{"compound": "wurtzite ZnO", "space_group": "P63mc", "system": "Ag on Zn's site next to Na on Zn's site, charge 0, spin 1, about Cs symmetry, nucleus: Ag with 4 O at 2.06 to 2.13 Å, part of the defect and with the most spin", "method": "DFT-HSE06", "remark": "transition-metal guests' couplings missed their lab check; the orbital term is left out, and may be large", "anisotropic ¹⁰⁷Ag hyperfine constant b (A∥ = a + 2b) [MHz]": 5.96}